At the PBEsol level, Pd migration by the vacancy mechanism in theta-TaN [P-6m2] (path: the lowest for long-range travel within one plane, on Ta's site, paired with a vacancy of Ta) (remark: a rival form or path lies close; not checked against measurements) shows a migration volume ΔVm = ∂Em/∂P of 3.0 Å^3, a strain derivative of the migration barrier for biaxial strain in the (001) plane (tensile positive) of -154 meV/%, a smallest signed change in migration barrier per unit tensile strain over all orientations, uniaxial stress along [100] of -99 meV/% and a max. dE_m/dε over orientations (uniaxial stress ∥ [100], tensile ε > 0) of 35 meV/%. According to r2SCAN ΔSCF on HSE06 geometries, a Ge atom (bonded to 3 Si at 2.34 to 2.38 Å and 1 Ge at 2.42 Å; 2.4 Å from the defect's centre; 4.8 Å into the Si0.75Ge0.25 from the interface) at a Si vacancy (charge -1; spin moment 1 μB; 3.4 Å into the Si0.75Ge0.25 from the interface) in a stack of SiO₂/Si₀.₇₅Ge₀.₂₅(001) stack with the Si₀.₇₅Ge₀.₂₅ coherently strained to silicon (remark: atoms' shifts narrowly missed their lab check; one small model of the interface; the alloy is an ordered stand-in; the mean of any spin-split line; atoms move off their sites; a bond of the stack has broken; the defect has rebonded away from its first site) has a Ge 2p chemical shift relative to the same atom in the absence of the defect of -0.44 eV.